Computed values

HSE06 predicts that Sc$_{2}$Ir$_{6}$B in Fm$\bar{3}$m has an electronic density of states near the Fermi level (within about 0.4 eV) of 0.332 states/eV per atom, a VRH shear modulus G of 160.0 GPa, an aggregate Young's modulus Y (VRH) of 402.8 GPa, an elastic tensor component C$_{11}$ of 469.7 GPa, an elastic tensor component C$_{12}$ of 182.7 GPa and an elastic tensor component C$_{44}$ of 172.0 GPa. HISS predicts that Ir$_{8}$Al$_{7}$Co in Fd$\bar{3}$m (far pair) has an electronic density of states near the Fermi level (within about 0.4 eV) of 0.079 states/eV per atom, a spin polarisation near the Fermi level of 3.86 %, a net μ$_{spin}$ per cell of 5.57 μ_B and a highest spin magnetic moment among all atomic sites of 2.473 μ_B. MS1 gives Mg$_{4}$Ta$_{3}$MnN$_{8}$ in R$\bar{3}$m an electronic density of states near the Fermi level (within about 0.4 eV) of 0.314 states/eV per atom, a spin polarisation near the Fermi level of -44.99 % and a highest spin magnetic moment among all atomic sites of 1.371 μ_B. PBEsol gives Pd$_{2}$AgSe$_{4}$ in I4$_{1}$/amd an electronic density of states near the Fermi level (within about 0.4 eV) of 0.476 states/eV per atom. r2SCAN gives a neutral B-on-Ga antisite in Mo2GaB in P63/mmc (32-atom cell) an electronic density of states near the Fermi level (within about 0.4 eV) of 0.448 states/eV per atom. r2SCAN predicts that the N$_\text{i}$ (q = 0) defect in Zr$_{4}$InGeN$_{2}$ in P$\bar{6}$m2 (32-atom cell) has an electronic density of states near the Fermi level (within about 0.4 eV) of 0.399 states/eV per atom. LDA gives Pd$_{5}$AuIn$_{6}$ in P2/m an electronic density of states near the Fermi level (within about 0.4 eV) of 0.344 states/eV per atom. PBEsol gives a neutral Cu-on-Pt antisite (next to 4 Hf and 8 Pt) in HfPt6Cu in P4/mmm (32-atom cell) an electronic density of states near the Fermi level (within about 0.4 eV) of 0.743 states/eV per atom. vdW-DF3-opt2 predicts that the Vac$_\text{Hf}$ (q = 0) defect (site 3 of 3) in Hf$_{6}$VC$_{7}$ in C2/m (42-atom cell) (remark: doubtful: the average over energy may be far from the value at the Fermi level itself, and can even change the other way) has an electronic density of states near the Fermi level (within about 0.4 eV) of 0.240 states/eV per atom. TM predicts that Ti$_{3}$NbRu$_{4}$ in P4/mmm has an electronic density of states near the Fermi level (within about 0.4 eV) of 0.571 states/eV per atom. PBEsol predicts that the Si$_\text{Ni}$ defect in L12 PtNi$_{3}$ in Pm$\bar{3}$m (1 in 24) has an electronic density of states near the Fermi level (within about 0.4 eV) of 1.481 states/eV per atom, a spin polarisation near the Fermi level of -44.96 % and a highest spin magnetic moment among all atomic sites of 0.661 μ_B. SG4 predicts that the Cd$_\text{Ag}$ defect (4-fold site) in Ba$_{2}$Ag$_{3}$GaSn$_{4}$ in P$\bar{4}$m2 (1 in 12) has an electronic density of states near the Fermi level (within about 0.4 eV) of 0.391 states/eV per atom. GAM predicts that HfZrCGe in P$\bar{6}$m2 has an electronic density of states near the Fermi level (within about 0.4 eV) of 0.324 states/eV per atom. HSE06 gives La4O in Pm-3m an electronic density of states near the Fermi level (within about 0.4 eV) of 0.927 states/eV per atom. optPBE-vdW gives TaRuPd$_{2}$ in P4/mmm an electronic density of states near the Fermi level (within about 0.4 eV) of 0.652 states/eV per atom. HSE06 gives TiCrIr6 in P-6m2 (remark: doubtful: a missing or small moment may come from starting with too little spin, or none) an electronic density of states near the Fermi level (within about 0.4 eV) of 0.401 states/eV per atom. r²SCAN+SOC predicts that the Pt$_\text{Ti}$ defect in NiAs-type TiSe in P6$_{3}$/mmc (1 in 18) has an electronic density of states near the Fermi level (within about 0.4 eV) of 0.721 states/eV per atom. r2SCAN predicts that the Gd$_\text{In}$ defect in blue gold (AuIn$_{2}$) (1 in 16) (remark: doubtful) has an electronic density of states near the Fermi level (within about 0.4 eV) of 0.343 states/eV per atom. r2SCAN gives SrCd$_{6}$Zn$_{3}$Ag in P$\bar{6}$m2 an electronic density of states near the Fermi level (within about 0.4 eV) of 0.333 states/eV per atom and an energy of mixing ΔE$_{mix}$ (reference states: SrCd$_{6}$Zn$_{4}$ and SrCd$_{6}$Ag$_{4}$, both in space group P$\bar{6}$m2) of 0.046 meV per atom. rMS-RPBEl gives Pt substituting for Sn in D019 Ti3Sn in P63/mmc (1 in 6) an electronic density of states near the Fermi level (within about 0.4 eV) of 1.156 states/eV per atom. HSE06 gives the Si$_\text{Se}$ defect (site 1 of 2) in 4H(b)-TaSe$_{2}$ (1 in 24) an electronic density of states near the Fermi level (within about 0.4 eV) of 0.432 states/eV per atom. GAM predicts that the Pt$_\text{Ru}$ defect (13-fold site) in MoRu$_{3}$Si$_{2}$ in P4/mmm (1 in 12) has an electronic density of states near the Fermi level (within about 0.4 eV) of 0.414 states/eV per atom. HSEsol gives Pt2S2SeTe in P3m1 an electronic density of states near the Fermi level (within about 0.4 eV) of 0.145 states/eV per atom. r2SCAN gives CaAg$_{4}$P$_{2}$ in P4$_{2}$/mnm an electronic density of states near the Fermi level (within about 0.4 eV) of 0.138 states/eV per atom. HSE06 predicts that the Vac$_\text{V}$ (q = 0) defect (site 2 of 5) in V$_{12}$MnAl$_{3}$ in Pmmm (32-atom cell) has an electronic density of states near the Fermi level (within about 0.4 eV) of 0.748 states/eV per atom. HSE06 gives a neutral Zr vacancy (13-fold site) in Zr6MnSn2 in P-62m (27-atom cell) an electronic density of states near the Fermi level (within about 0.4 eV) of 0.760 states/eV per atom. rev-vdW-DF2 gives the Mn$_\text{Cu}$ defect in CuAl$_{5}$ in P$\bar{3}$m1 (1 in 4) an electronic density of states near the Fermi level (within about 0.4 eV) of 0.436 states/eV per atom, a spin polarisation near the Fermi level of -5.75 %, a net μ$_{spin}$ per cell of 2.371 μ_B and a highest spin magnetic moment among all atomic sites of 2.459 μ_B. PBEsol gives a neutral C vacancy (next to 3 Mo and 1 W) in W2MoSiC4 in P3m1 (32-atom cell) an electronic density of states near the Fermi level (within about 0.4 eV) of 0.495 states/eV per atom. LDA predicts that the W$_\text{V}$ defect in Cd$_{2}$InVAs$_{4}$ in I$\bar{4}$ (1 in 4) has an electronic density of states near the Fermi level (within about 0.4 eV) of 0.280 states/eV per atom. r2SCAN predicts that WPt12 in Im-3 has an electronic density of states near the Fermi level (within about 0.4 eV) of 1.028 states/eV per atom. r²SCAN+D3(BJ)-ATM predicts that NbPd$_{14}$Zn in P4/mmm has an electronic density of states near the Fermi level (within about 0.4 eV) of 0.931 states/eV per atom. HSE06 gives Sr$_{8}$Cu$_{7}$Pd in Amm2 (close pair) an electronic density of states near the Fermi level (within about 0.4 eV) of 0.487 states/eV per atom.